DFT results

Crystal & Symmetry & Functional & Result \\
\hline
Sr2Ga5Al3 & Ibam & r²SCAN & unscreened Drude plasma energy 4.26 eV; lowest bare plasma energy over all polarisations 2.32 eV; position of the lowest plasmon resonance 12.94 eV; opaque-surface solar absorptance α$_{sol}$ 39 %; visible transmittance T$_{vis}$ at a film thickness of 10 nm 15 %; hyperbolic bandwidth 0.18 eV \\
intermetallic MgVRh & P4/nmm, tetragonal & r²SCAN & unscreened Drude plasma energy 2.71 eV; lowest bare plasma energy over all polarisations 1.16 eV; position of the lowest plasmon resonance 11.01 eV; LSPR quality factor −ε′/ε″ (λ = 633 nm) 0.23; opaque-surface solar absorptance α$_{sol}$ 36 %; visible transmittance T$_{vis}$ at a film thickness of 10 nm 16 % \\
ZrFe$_4$P$_2$ (zirconium iron phosphide) & P4$_2$/mnm, tetragonal & r²SCAN & unscreened Drude plasma energy 3.09 eV; lowest bare plasma energy over all polarisations 2.84 eV; opaque-surface solar absorptance α$_{sol}$ 43 %; visible transmittance T$_{vis}$ at a film thickness of 10 nm 24 %; avg. Im ε$_{inter}$ for λ from 800 to 2500 nm 39 \\
YbMg2Cu9 & P63/mmc & r²SCAN & unscreened Drude plasma energy 4.69 eV; lowest bare plasma energy over all polarisations 3.77 eV; position of the lowest plasmon resonance 9.47 eV; LSPR quality factor −ε′/ε″ (λ = 633 nm) 1.7; opaque-surface solar absorptance α$_{sol}$ 21 %; visible transmittance T$_{vis}$ at a film thickness of 10 nm 38 % \\
La$_4$GeBiTe$_2$ & P2/m, monoclinic & r2SCAN+rVV10 & unscreened Drude plasma energy 3.03 eV; lowest bare plasma energy over all polarisations 2.96 eV; position of the lowest plasmon resonance 0.83 eV; energy width of the transparent range above the plasmon 0.14 eV; opaque-surface solar absorptance α$_{sol}$ 65 %; visible transmittance T$_{vis}$ at a film thickness of 10 nm 45 % \\
intermetallic HfPdAu$_6$ & C2/m, monoclinic & r²SCAN & unscreened Drude plasma energy 4.76 eV; lowest bare plasma energy over all polarisations 4.31 eV; opaque-surface solar absorptance α$_{sol}$ 41 %; visible transmittance T$_{vis}$ at a film thickness of 10 nm 25 %; hyperbolic bandwidth 0.00 eV; avg. Im ε$_{inter}$ for λ from 800 to 2500 nm 38 \\
IrPd3Ga4 & R3 & r²SCAN & unscreened Drude plasma energy 4.14 eV; lowest bare plasma energy over all polarisations 3.71 eV; position of the lowest plasmon resonance 17.86 eV; opaque-surface solar absorptance α$_{sol}$ 47 %; visible transmittance T$_{vis}$ at a film thickness of 10 nm 24 %; hyperbolic bandwidth 0.00 eV \\
Sr$_3$RhTi$_2$O$_9$ (strontium rhodium titanium oxide) & P$\bar{3}$m1, trigonal & r²SCAN & unscreened Drude plasma energy 1.55 eV; lowest bare plasma energy over all polarisations 0.80 eV; position of the lowest plasmon resonance 0.79 eV; energy width of the transparent range above the plasmon 1.25 eV; opaque-surface solar absorptance α$_{sol}$ 79 %; visible transmittance T$_{vis}$ at a film thickness of 10 nm 79 % \\
SrLa$_3$Ge$_8$ (strontium lanthanum germanide) & P$\bar{4}$m2, tetragonal & r²SCAN & unscreened Drude plasma energy 3.40 eV; lowest bare plasma energy over all polarisations 3.22 eV; position of the lowest plasmon resonance 13.68 eV; LSPR quality factor −ε′/ε″ (λ = 633 nm) 0.34; opaque-surface solar absorptance α$_{sol}$ 41 %; visible transmittance T$_{vis}$ at a film thickness of 10 nm 29 % \\
intermetallic ScNi$_2$In$_2$ & P$\bar{3}$m1, trigonal & r²SCAN & unscreened Drude plasma energy 4.43 eV; lowest bare plasma energy over all polarisations 3.81 eV; position of the lowest plasmon resonance 12.95 eV; opaque-surface solar absorptance α$_{sol}$ 49 %; visible transmittance T$_{vis}$ at a film thickness of 10 nm 28 %; hyperbolic bandwidth 0.00 eV \\
intermetallic Ta$_5$W$_4$Cr & P4/mmm, tetragonal & r²SCAN & unscreened Drude plasma energy 6.83 eV; lowest bare plasma energy over all polarisations 5.99 eV; position of the lowest plasmon resonance 23.81 eV; LSPR quality factor −ε′/ε″ (λ = 633 nm) 0.09; opaque-surface solar absorptance α$_{sol}$ 36 %; visible transmittance T$_{vis}$ at a film thickness of 10 nm 26 % \\
Y$_{10}$Ga$_3$Te$_3$ (yttrium gallium telluride) & P$\bar{6}$2m, hexagonal & r²SCAN & unscreened Drude plasma energy 1.65 eV; lowest bare plasma energy over all polarisations 1.55 eV; position of the lowest plasmon resonance 13.33 eV; opaque-surface solar absorptance α$_{sol}$ 49 %; visible transmittance T$_{vis}$ at a film thickness of 10 nm 30 %; hyperbolic bandwidth 0.00 eV \\